We ran DFT-r2SCAN on Mn3Bi (Cmcm) and found that its average volume per atom is 19 Å3/atom.
We ran DFT-r2SCAN on YbMnSb2 (P4/nmm) (spins up-up-down-down) (remark: doubtful) and found that its energy relative to the solution from a ferromagnetic initial guess is 46.92 meV per Mn atom.
We ran DFT-PBEsol on Ba3IrO6 (C2/m) (-2.4% biaxial strain in the (010) plane) and found that its calculated E_gap is 0.0 eV.
When WCo7 (Fm-3m) (-1% biaxial strain in the (001) plane) is calculated with DFT (LDA), the average volume per atom is 10 Å3/atom.
When GeSi4 (I41/amd) is calculated with PET-MAD-S 1.6 (machine-learned potential), the incompressibility is 84 GPa.
When Ba2Ag4Sn3P (P-4m2) is calculated with DFT-r2SCAN, the density of electronic states g(E) within roughly 0.2 eV on either side of the Fermi level is 0.409 states/eV per atom.
We ran DFT-r2SCAN on MnFe2Sn (P4/mmm) and found that its density of electronic states g(E) within roughly 0.4 eV on either side of the Fermi level is 0.834 states/eV per atom, its spin polarisation of the electronic states near the Fermi level is -25.60 % and its largest local magnetic moment (spin contribution) is 3.479 Bohr magnetons.
When Ba3CaCo2O8 (P-3m1) is calculated with DFT (LDA) (remark: not the ground state), the largest local magnetic moment (spin contribution) is 2.915 Bohr magnetons.